Formula  System  Functional  Remark  Result
a-SiOCN containing 11 at.% H (Si₄₀O₄₀N₁₈C₁₀H₁₄ cell)  reaction Si-N + HCl → Si-Cl + H-N of one molecule with one Si-N bond, at one 1.81 Å bond picked as typical, with the attacked Si bonded to 2 O and 2 N, and the leaving N to 3 Si at angles of 106° and 127° to the bond, in the product  r2SCAN+rVV10  the glass is a bond-switching model  interatomic distance from the attacked Si center to the leaving-group N 2.86 angstrom; Si–Cl distance (attacked atom to the molecule's Cl) 2.11 angstrom; interatomic distance between the reacting molecule's Cl and the migrating H 1.97 angstrom; r(leaving N···transferred H) 1.03 angstrom
Si₃N₄ with an amorphous structure  reaction Si-N + H2 → Si-H + H-N of one molecule with one Si-N bond, at one 1.66 Å bond picked for a low transition state and for a low product, with the attacked Si bonded to 4 N, and the leaving N to 2 Si at an angle of 113° to the bond, in the product  r2SCAN+rVV10  a learned potential made the glass; the attacked bond doesn't fully break  interatomic distance from the attacked Si center to the leaving-group N 1.90 angstrom; Si–H distance (attacked atom to the molecule's attacking atom) 1.51 angstrom; d(H_attacking–H_transferred) 3.82 angstrom; r(leaving N···transferred H) 1.01 angstrom
Si₄O₅N₂ with an amorphous structure  reaction Si-N + HF → Si-F + H-N of one molecule with one Si-N bond, at one 1.73 Å bond picked as typical, with the attacked Si bonded to 2 O and 2 N, and the leaving N to 3 Si at angles of 107° and 129° to the bond, with the molecule beside it, before it reacts  r2SCAN+rVV10  a learned potential made the glass  interatomic distance from the attacked Si center to the leaving-group N 1.73 angstrom; Si–F distance (attacked atom to the molecule's F) 2.90 angstrom; interatomic distance between the reacting molecule's F and the migrating H 0.95 angstrom; r(leaving N···transferred H) 3.83 angstrom
Hf₂Si₂O₅N₂ with an amorphous structure  reaction Si-N + NH3 → Si-NH2 + H-N of one molecule with one Si-N bond, at one 1.78 Å bond picked for a low transition state, with the attacked Si bonded to 2 O and 2 N, and the leaving N to 1 Si and 3 Hf at angles of 98°, 112° and 136° to the bond, at the transition state  r2SCAN+rVV10  a learned potential made the glass; the highest of 2 saddles; a higher saddle may lie on the way  interatomic distance from the attacked Si center to the leaving-group N 1.99 angstrom; Si–N distance (attacked atom to the molecule's N) 1.88 angstrom; interatomic distance between the reacting molecule's N and the migrating H 1.02 angstrom; r(leaving N···transferred H) 2.62 angstrom
Si₂N₂O with an amorphous structure  reaction Si-N + H2 → Si-H + H-N of one molecule with one Si-N bond, at one 1.73 Å bond picked as typical, with the attacked Si bonded to 1 O and 3 N, and the leaving N to 3 Si at angles of 86° and 119° to the bond, at the transition state  r2SCAN+rVV10  a learned potential made the glass; other bonds change too; the highest of 3 saddles; the attacked bond doesn't fully break  interatomic distance from the attacked Si center to the leaving-group N 1.88 angstrom; Si–H distance (attacked atom to the molecule's attacking atom) 2.25 angstrom; d(H_attacking–H_transferred) 1.82 angstrom; r(leaving N···transferred H) 1.03 angstrom
a-SiN:H ([H] = 20 at.%, cell composition Si₄₄N₆₂H₂₆)  reaction Si-N + H2O → Si-OH + H-N of one molecule with one Si-N bond, reactant complex, one representative bond of original length 1.71 Å between the attacked Si (bound to 4 N) and the leaving N (bound to 3 Si, at 111° and 131° to the bond)  r2SCAN+rVV10  the glass is a bond-switching model  interatomic distance from the attacked Si center to the leaving-group N 1.71 angstrom; Si–O distance (attacked atom to the molecule's O) 4.95 angstrom; interatomic distance between the reacting molecule's O and the migrating H 0.97 angstrom; r(leaving N···transferred H) 5.84 angstrom
Si₅₂N₅₆H₁₆ supercell representing Si-rich amorphous SiN:H with 13 at% H  reaction Si-N + HF → Si-F + H-N of one molecule with one Si-N bond, at one 1.71 Å bond picked as typical, with the attacked Si bonded to 1 H and 3 N, and the leaving N to 3 Si at angles of 115° and 118° to the bond, with the molecule beside it, before it reacts  r2SCAN+rVV10  the glass is a bond-switching model  interatomic distance from the attacked Si center to the leaving-group N 1.71 angstrom; Si–F distance (attacked atom to the molecule's F) 3.22 angstrom; interatomic distance between the reacting molecule's F and the migrating H 1.00 angstrom; r(leaving N···transferred H) 2.45 angstrom
hydrogenated amorphous silicon carbonitride (SiCN:H) with 39% H (modelled as Si36N22C28H54)  reaction Si-N + HCl → Si-Cl + H-N of one molecule with one Si-N bond, at one 1.77 Å bond picked as typical, with the attacked Si bonded to 3 N and 1 C, and the leaving N to 3 Si at angles of 118° and 122° to the bond, in the product  r2SCAN+rVV10  the glass is a bond-switching model  interatomic distance from the attacked Si center to the leaving-group N 3.47 angstrom; Si–Cl distance (attacked atom to the molecule's Cl) 2.11 angstrom; interatomic distance between the reacting molecule's Cl and the migrating H 4.16 angstrom; r(leaving N···transferred H) 1.02 angstrom
amorphous SiBCN with 8% H (modelled as Si28B24N54C8H10)  reaction Si-N + NH3 → Si-NH2 + H-N of one molecule with one Si-N bond, at one 1.67 Å bond picked as typical, with the attacked Si bonded to 3 N and 1 C, and the leaving N to 3 Si at angles of 124° and 140° to the bond, with the molecule beside it, before it reacts  r2SCAN+rVV10  the glass is a bond-switching model  interatomic distance from the attacked Si center to the leaving-group N 1.68 angstrom; Si–N distance (attacked atom to the molecule's N) 1.80 angstrom; interatomic distance between the reacting molecule's N and the migrating H 1.05 angstrom; r(leaving N···transferred H) 2.97 angstrom
hydrogenated amorphous silicon carbonitride (a-SiCN:H, 21 at.% H, Si₄₆N₃₂C₂₆H₂₈ cell)  reaction Si-N + NH3 → Si-NH2 + H-N of one molecule with one Si-N bond, at one 1.73 Å bond picked as typical, with the attacked Si bonded to 1 H, 2 N and 1 C, and the leaving N to 3 Si at angles of 123° and 126° to the bond, with the molecule beside it, before it reacts  r2SCAN+rVV10  the glass is a bond-switching model; other bonds change too  interatomic distance from the attacked Si center to the leaving-group N 1.76 angstrom; Si–N distance (attacked atom to the molecule's N) 2.73 angstrom; interatomic distance between the reacting molecule's N and the migrating H 1.03 angstrom; r(leaving N···transferred H) 1.81 angstrom